DFT results

## NH2-functionalized (101) face of α-cristobalite SiO2 (4.9 groups/nm²), band of the Si-N stretch of NH2 bonded to Hf and Si (one mode per cell) at the reacting site after the step N-H* + Hf(NEtMe)4 → N-Hf(NEtMe)3* + HNEtMe, 1.6 nm² per periodic cell
rev-vdW-DF2 results
remark: such values missed their lab check in r2SCAN+rVV10; one of several forms of this termination; the product may have lower forms; less sure, as it couples to atoms that were held
harmonic frequency: 766 cm-1